formula, functional, theoretical bandgap energy [eV]
rhombohedral Sn2K2O3, GW (G0W0 from PBE), 2.00